AgCuGa2Se4 in I-4 by r2SCAN+D3(BJ) -> mean atomic volume 22.9 Å3/atom
MgSnSi<sub>2</sub>O<sub>6</sub>, 2D form by HSEsol (remark: doubtful) -> ionization energy 5.32 eV
Ti<sub>8</sub>CN<sub>3</sub> in P-4m2, S substitutional on N (S<sub>N</sub>) (site 1 of 2), 1 in 6 by DFT (LDA) -> density of electronic states g(E) within roughly 0.4 eV on either side of the Fermi level 0.572 states/eV per atom
LaPd<sub>9</sub>In<sub>2</sub> intermetallic in P4/mmm, neutral Pd monovacancy (V<sub>Pd</sub>) (site 1 of 4), 24-atom cell, from the pure elements by DFT (PBEsol) -> defect formation enthalpy ΔH<sub>f</sub> 1.30 eV